We ran r2SCAN + SOC on Ag2SrGeSe2S2 (space group C2, #5) and found that its valence-band spin splitting is 0.00 meV, its spin-orbit-induced spin splitting in the conduction band is 0.00 meV and its spin-splitting coefficient α for conduction electrons is 0.10 eV Å.

When CrCaO3 (space group P-1, #2) is calculated with r2SCAN+U, the volume is 10.5 A^3/atom.

We ran r2SCAN meta-GGA on L-Mg2NF and found that its dE_g/dP is 40.2 meV/GPa, its calculated volumetric deformation potential of the energy gap is -4.28 eV, its calculated volume deformation potential of the minimum direct band gap is -4.18 eV and its bulk modulus B is 106 GPa.

We ran r2SCAN meta-GGA on Sr2AgZn4Si3 (space group P-4m2) and found that its Sr 4d contribution to N(E_F) in states per eV per Sr atom is 0.41, its Ag 4d contribution to N(E_F) in states per eV per Ag atom is 0.050, its Zn 3d contribution to N(E_F) in states per eV per Zn atom is 0.014 and its Si 3p contribution to N(E_F) in states per eV per Si atom is 0.40.